DFT results

Calculations on As$_2$FeGaO$_6$ [No. 146] with GGA-PBEsol yield a ΔE$_f$ of -1.4 eV/atom.